Computed values

Compound & Symmetry & Functional & abs. cross section per particle volume (small sphere in water, 400–700 nm) [μm²/μm³] & abs. cross section per particle volume (small sphere in water, 700–1350 nm) [μm²/μm³] \\
\hline
Zr2NiIr & Pmn21 & DFT-r2SCAN & 13 & 4.6 \\
cubic Sc₁₂Cu₆In & Im3̄, No. 204 & DFT-r2SCAN & 25 & 4.8 \\